First-principles data

* tetragonal Au3Cu2Ta (P4/mmm, no. 123): r2SCAN field gradient Vzz (Ta) 13.2 ×10²¹ V/m², field gradient's asymmetry (Ta) 0.00, quadrupole coupling size (Ta) 1015 MHz, highest NQR line (Ta) 217 MHz, field gradient Vzz (Cu) 0.47 ×10²¹ V/m², field gradient's asymmetry (Cu) 0.00
* LiUO2(PO4) (P-1): r2SCAN field gradient Vzz (Li) 0.104 ×10²¹ V/m², field gradient's asymmetry (Li) 0.38, quadrupole coupling size (Li) 0.101 MHz, highest NQR line (Li) 0.052 MHz, field gradient Vzz (P) 0.85 ×10²¹ V/m², field gradient's asymmetry (P) 0.33
* monoclinic LiAsO3 (lithium metaarsenate) (C2/c, no. 15): r2SCAN field gradient Vzz (As) -17.6 ×10²¹ V/m², field gradient's asymmetry (As) 0.43, quadrupole coupling size (As) 133 MHz, highest NQR line (As) 68.4 MHz
* monoclinic In3AgBa2 (Cm, no. 8): r2SCAN field gradient Vzz (Ag) 7.30 ×10²¹ V/m², field gradient's asymmetry (Ag) 0.00
* hexagonal CuSc4C2Sb (P-6m2, no. 187): r2SCAN field gradient Vzz (Sb) -36.0 ×10²¹ V/m², field gradient's asymmetry (Sb) 0.00, quadrupole coupling size (Sb) 473 MHz, highest NQR line (Sb) 142 MHz
* Hf5TiC6 (C2/m): r2SCAN field gradient Vzz (Ti) 0.04 ×10²¹ V/m², field gradient's asymmetry (Ti) 0.72, quadrupole coupling size (Ti) 0.263 MHz, highest NQR line (Ti) 0.053 MHz
* rhombohedral Nb2TaIn2S6 (R32, no. 155): r2SCAN+rVV10 field gradient Vzz (S) 1.88 ×10²¹ V/m², field gradient's asymmetry (S) 0.79, quadrupole coupling size (S) 3.15 MHz, highest NQR line (S) 1.73 MHz
* NiAs-type BeTe (P63/mmc): r2SCAN field gradient Vzz (Be) 0.08 ×10²¹ V/m², field gradient's asymmetry (Be) 0.00, quadrupole coupling size (Be) 0.109 MHz, highest NQR line (Be) 0.054 MHz